DFT results

Task: estimate the r2SCAN, for the best-conducting or the mean polarisation result for MgZnSc₆Ti₈N₁₆ (space group #25) (remark: above a zero of ε1 at 1.69 eV that is too damped to count).
Answer: lowest plasmon energy for the electric field along the most conductive direction or averaged over directions 12.84 eV

Q: What does r2SCAN, for the best-conducting or the mean polarisation give for Ti₇Ge₂N₁₀ (space group #164)?
A: The lowest plasmon energy for the electric field along the most conductive direction or averaged over directions is 2.12 eV.